Calculated properties

W₂V (C2/m)
functional: PBEsol
remark: without LO-TO splitting
highest Γ-point phonon frequency: 295 cm-1

WAl₂O₆ (P-31m)
functional: r²SCAN+D3(BJ)-ATM
remark: without LO-TO splitting
highest Γ-point phonon frequency: 884 cm-1

In₄NiRh₂ (I4/mmm)
functional: SevenNet-0 (machine-learned potential)
remark: without LO-TO splitting
highest Γ-point phonon frequency: 206 cm-1

Al₂Ga₃In₃P₈ (R3m)
functional: r2SCAN
remark: without LO-TO splitting
highest Γ-point phonon frequency: 463 cm-1